Simulation summary

PET-MAD-S 1.6 (machine-learned potential) predicts that trigonal GaAl<sub>2</sub>P<sub>3</sub> (gallium aluminum phosphide) (space group P3m1) (external pressure of 2 GPa) has a volume per atom of 19.9 Å^3/atom.
MACE-MPA-0 (machine-learned potential) predicts that InGa6N4Sb3 (space group Cm) (remark: without LO-TO splitting) has a highest phonon wavenumber at q = 0 (without LO–TO splitting) of 544 1/cm.
HSE06 hybrid DFT predicts that full-Heusler MnRh<sub>2</sub>Ti (fixed MnRh<sub>2</sub>Ga cell) has a near-Fermi-level density of states (DOS, window half-width ≈ 0.2 eV) of 0.184 states/eV per atom, a near-E<sub>F</sub> spin polarization of 63.59 % and a highest spin magnetic moment among all atomic sites of 4.245 μB.
HSE06 hybrid DFT predicts that monoclinic AlPt<sub>2</sub>Si<sub>2</sub> (aluminum platinum silicide) (space group C2/m) (remark: without LO-TO splitting) has a highest phonon wavenumber at q = 0 (without LO–TO splitting) of 478 1/cm.
HSE06 hybrid DFT gives trigonal Nb<sub>2</sub>VC<sub>3</sub> (niobium vanadium carbide) (space group P-3m1) (remark: without LO-TO splitting) a highest phonon wavenumber at q = 0 (without LO–TO splitting) of 660 1/cm.
r2SCAN+D4 gives orthorhombic Au1 K3 O2 Rb2 Te1 (space group Pmm2) (remark: doubtful) an electron effective mass of 1.00 mₑ.
r2SCAN meta-GGA gives cubic ScAuGe (scandium gold germanide) (space group F-43m) a lattice parameter a of 6.235 Å, a crystallographic density D<sub>x</sub> of 8.621 g/cm3, a ⟨d<sub>NN</sub>⟩ of 2.700 Å and a mean bond length at the Ge site for 4-fold coordination of 2.700 Å.
r2SCAN meta-GGA gives orthorhombic GdPd<sub>2</sub>In intermetallic (space group Immm) a near-Fermi-level density of states (DOS, window half-width ≈ 0.4 eV) of 0.542 states/eV per atom, a near-E<sub>F</sub> spin polarization of 2.63 % and a highest spin magnetic moment among all atomic sites of 7.122 μB.